{"compound": "NaO₅PZr", "space_group": "C2/c, no. 15", "system": "+1.2% (001) biaxial strain", "method": "GGA-PBEsol", "optical transition energy (median) [eV]": 9.332, "total energy per atom referenced to zero strain [meV atom⁻¹]": 1.517, "mean in-plane stress (negative in compression) [GPa]": 1.857}